Calculated properties

With ωB97X-D3(BJ), we obtain for the gas-phase silylation Sc(Me-amd)Cp2 + Si2H6 → Sc(SiH3)Cp2 + SiH3N(C(CH3)(NCH3))(CH3) (Me-amd: N,N'-dimethylacetamidinate) a Sc-Si distance (new bond in the first product) of 2.69 Å, a Sc-Si Mayer bond order (new bond in the first product) of 0.87, a Hirshfeld charge on the Sc in the first product of 0.39 e, a Si-N distance (new bond in the second product) of 1.76 Å, a Si-N Mayer bond order (new bond in the second product) of 1.14 and a Hirshfeld charge on the Si in the second product of 0.32 e.